Calculated properties

| Compound | Symmetry | measured | Method | Formation energy [eV per atom] |
|---|---|---|---|---|
| cobalt monosilicide (CoSi) | #194 | CoSi (FeSi type, P213): formation enthalpy -24 kcal/mol | SevenNet-l3i5 (machine-learned potential) | -0.34 |